Computed values

LDA run on polar orthorhombic (Pca21) ZrO2 with Ba on 3.12% of the cation sites and compensating vacancies on 1.56% of the O sites, clamped to the polar phase's (001) plane at -3% biaxial strain, in its own lowest orientation, one quasi-random Zr31BaO63 cell (remark: not checked against measurements) finished: energy relative to the polar orthorhombic Pca2_1 film = -60.6 meV per formula unit
r²SCAN+rVV10 run on monoclinic (P21/c) Hf0.5Zr0.5O2 with Mg on 3.12% of the cation sites and compensating vacancies on 1.56% of the O sites, clamped to the polar phase's (001) plane at -1% biaxial strain, in its own lowest orientation, one quasi-random Zr16Hf15MgO63 cell (remark: not checked against measurements) finished: energy relative to the polar orthorhombic Pca2_1 film = -28.9 meV per formula unit
PBEsol run on polar orthorhombic Hf0.5Zr0.5O2 (space group 29) with cation-site Ga at 6.25% and compensating O vacancies on 1.56% of the O sublattice, epitaxially strained to the (001) plane of the polar phase at +1% biaxial strain, in its own lowest-energy orientation, single Hf15Zr15Ga2O63 SQS (remark: not checked against measurements) finished: energy relative to the polar orthorhombic Pca2_1 film = -4.6 meV per formula unit
LDA run on tetragonal-phase ZrO2 with space group P42/nmc, pinned to the (111) surface mesh of the polar phase at -1% biaxial strain, own lowest-energy film orientation (remark: the same calculation in r2SCAN+rVV10 missed its lab check) finished: energy relative to the polar orthorhombic Pca2_1 film = 5.4 meV per formula unit
HSE06 on r²SCAN+rVV10 geometries run on Sr-doped antipolar orthorhombic Pbca HfO2 with 3.12% Sr on the cation sites and 1.56% charge-compensating O vacancies on the O sites, epitaxially strained to the (111) plane of the polar phase at -2% biaxial strain, in its own lowest-energy orientation, single Hf31SrO63 SQS (remark: not checked against measurements) finished: energy relative to the polar orthorhombic Pca2_1 film = -24.1 meV per formula unit
HSE06 on r²SCAN+rVV10 geometries run on antipolar orthorhombic (Pbca) HfO2 with Ti on 6.25% of the cation sites, clamped to the polar phase's (111) plane at -3% biaxial strain, in its own lowest orientation, one quasi-random Hf30Ti2O64 cell (remark: not checked against measurements) finished: energy relative to the polar orthorhombic Pca2_1 film = -27.3 meV per formula unit
r2SCAN run on HfO2 with the monoclinic P21/c structure, Ba acceptors on 3.12% of the cation sublattice, O-site vacancies (1.56%) providing charge compensation, epitaxially strained to the (001) plane of the polar phase at -2% biaxial strain, in its own lowest-energy orientation, single Hf31BaO63 SQS (remark: not checked against measurements) finished: energy relative to the polar orthorhombic Pca2_1 film = -35.7 meV per formula unit
HSE06 on r²SCAN+rVV10 geometries run on Pbcn-phase Hf0.5Zr0.5O2, epitaxially strained to the (111) plane of the polar phase at +3% biaxial strain, in its own lowest-energy orientation, single Hf16Zr16O64 SQS (remark: not checked against measurements) finished: energy relative to the polar orthorhombic Pca2_1 film = -7.0 meV per formula unit
PBEsol run on Hf0.5Zr0.5O2 with the monoclinic P21/c structure, Al acceptors on 6.25% of the cation sublattice, O-site vacancies (1.56%) providing charge compensation, epitaxially strained to the (111) plane of the polar phase at -1% biaxial strain, in its own lowest-energy orientation, single Hf15Zr15Al2O63 SQS (remark: not checked against measurements; the monoclinic phase is strongly distorted) finished: energy relative to the polar orthorhombic Pca2_1 film = -2.5 meV per formula unit
PBEsol run on polar orthorhombic (Pca21) HfO2 with Ce on 6.25% of the cation sites, clamped to the polar phase's (001) plane at -2% biaxial strain, in its own lowest orientation, one quasi-random Hf30Ce2O64 cell (remark: not checked against measurements) finished: energy relative to the polar orthorhombic Pca2_1 film = -23.4 meV per formula unit
LDA run on antipolar orthorhombic (Pbca) HfO2 with Si on 6.25% of the cation sites, clamped to the polar phase's (001) plane at -2% biaxial strain, in its own lowest orientation, one quasi-random Hf30Si2O64 cell (remark: not checked against measurements) finished: energy relative to the polar orthorhombic Pca2_1 film = -10.0 meV per formula unit
LDA run on ZrO2 with the monoclinic P21/c structure, Mg acceptors on 3.12% of the cation sublattice, O-site vacancies (1.56%) providing charge compensation, epitaxially strained to the (001) plane of the polar phase at +1% biaxial strain, in its own lowest-energy orientation, single Zr31MgO63 SQS (remark: not checked against measurements) finished: energy relative to the polar orthorhombic Pca2_1 film = -38.7 meV per formula unit